Calculated properties

r²SCAN run on TaN in P-6m2, WC-type structure, in tension along [0001], other stresses relaxed (remark: past the first instability in r2SCAN) finished: strain perpendicular to both the pulling direction and [2-1-10] at 32.5% axial extension = -1.8 %, strain perpendicular to both the pulling direction and [2-1-10] at 35% axial extension = -1.8 %, strain perpendicular to both the pulling direction and [2-1-10] at 37.5% axial extension = -2.0 %
r²SCAN+rVV10 run on carbon (C) in P63/mmc, graphite-type structure, uniaxial tension along [10-10], all other stress components relaxed finished: strain perpendicular to both the pulling direction and [-12-10] at 1% axial extension = 0.0 %, strain perpendicular to both the pulling direction and [-12-10] at 2.5% axial extension = 0.3 %, strain perpendicular to both the pulling direction and [-12-10] at 5% axial extension = 0.4 %, strain perpendicular to both the pulling direction and [-12-10] at 7.5% axial extension = 0.8 %, strain perpendicular to both the pulling direction and [-12-10] at 10% axial extension = 0.9 %, strain perpendicular to both the pulling direction and [-12-10] at 12.5% axial extension = 1.0 %
r²SCAN run on gallium nitride (GaN) in P63mc, ordered In-for-Ga substitution (1 per 4 Ga sites), hexagonal wurtzite, P3m1-symmetric Ga3InN4 cell with no net charge, containing pure In (0001) atomic layers, stretched along [0001], free of lateral and shear stress finished: lateral strain in the [2-1-10] direction at 1% elongation = -0.2 %, lateral strain in the [2-1-10] direction at 2.5% elongation = -0.5 %, lateral strain in the [2-1-10] direction at 5% elongation = -0.9 %, lateral strain in the [2-1-10] direction at 7.5% elongation = -1.2 %, lateral strain in the [2-1-10] direction at 10% elongation = -1.5 %, lateral strain in the [2-1-10] direction at 12.5% elongation = -1.6 %
r²SCAN run on BN in F-43m, in tension along [100], other stresses relaxed finished: strain perpendicular to both the pulling direction and [010] at 1% axial extension = -0.2 %, strain perpendicular to both the pulling direction and [010] at 2.5% axial extension = -0.4 %, strain perpendicular to both the pulling direction and [010] at 5% axial extension = -0.7 %, strain perpendicular to both the pulling direction and [010] at 7.5% axial extension = -0.9 %, strain perpendicular to both the pulling direction and [010] at 10% axial extension = -1.1 %, strain perpendicular to both the pulling direction and [010] at 12.5% axial extension = -1.2 %